DFT results

| Compound | Symmetry | System | Theory | Remark | Result | measured |
|---|---|---|---|---|---|---|
| GeTiCSn | P3m1 | - | PBE | - | formation energy per atom 0.47 eV/atom | - |
| AgCu5Sn2 | Pm, #6 | - | SevenNet-0 (machine-learned potential) | without LO-TO splitting | highest-frequency Γ mode without LO–TO splitting 196 cm⁻¹ | - |
| ScInN2 | R-3m, #166 | +3% [0001] uniaxial strain | PBE | - | average volume per atom 12.5 Å3/atom | - |
| hexagonal LaCl3 | P63/m | +3.6% biaxial strain in the (0001) plane, other dimensions held | PBE | - | static dielectric constant ε0 11.7 | unstrained LaCl3 (hexagonal, P63/m): static permittivity = 8.02 (single crystal, in the basal plane, 82 K, IR reststrahlen reflection fit) |